Within DFT (PBEsol), the (110) surface of Au (Im-3m) (4.6 Å film) is found to have a workfunction of 5.51 eV. Experimentally, Au (fcc, Fm-3m) has a work function of 5.2 eV (single crystal, (110) face).